Simulation summary

According to r2SCAN meta-GGA, Ti6IrTe2 [P-62m] has a DOS at E_F of 0.76 per eV per atom.
According to r2SCAN meta-GGA, Sc₂WNi₉ [P4/mmm] has a DOS at E_F of 0.33 per eV per atom.
According to r2SCAN meta-GGA, MnAu2 [Pnma] has a DOS at E_F of 0.36 per eV per atom.
At the r²SCAN+U level, Sr2FeTcO6 [I4/m] shows a DOS at E_F of 0.30 per eV per atom.
At the r2SCAN meta-GGA level, YSc₂CBi [P4/mmm] shows a DOS at E_F of 0.66 per eV per atom.
According to r2SCAN meta-GGA, Nb3Ru [P4/mmm] has a DOS at E_F of 0.47 per eV per atom.
At the r2SCAN meta-GGA level, Y₆Ag₂C [P2₁/c] shows a DOS at E_F of 1.02 per eV per atom.
At the r2SCAN meta-GGA level, Ti₆Fe₅Ga [Immm] shows a DOS at E_F of 0.57 per eV per atom.
According to r²SCAN+U, Pu₂BrCl₄ [R3̄m] has a DOS at E_F of 1.18 per eV per atom.
At the r2SCAN meta-GGA level, CaMg₃Au [P2₁/m] shows a DOS at E_F of 0.52 per eV per atom.
According to r2SCAN meta-GGA, Zr₅VRu₄ [P4/mmm] has a DOS at E_F of 0.31 per eV per atom.
At the r2SCAN meta-GGA level, ScHfNi₂Ga₄ [Amm2] shows a DOS at E_F of 0.23 per eV per atom.